First-principles data

Formula & Space group & System & Method & Near-Fermi-level density of states (DOS, window half-width ≈ 0.2 eV) [states/eV per atom] \\
\hline
Ti$_3$MoC$_3$N(11$\bar{2}$0) surface & R3m & d$_{slab}$ = 6.0 Å & hybrid DFT (HSE06) & 0.332 \\
Zr2GaC & P63/mmc & (11-20) surface, 8.2 Å film & DFT (PBEsol) & 0.705 \\